Calculated properties

At the PBEsol level, rhombohedral ordered Mg0.5Zn0.5Se (R3m, no. 160) shows a long-wavelength refractive index (mean over directions) of 2.457.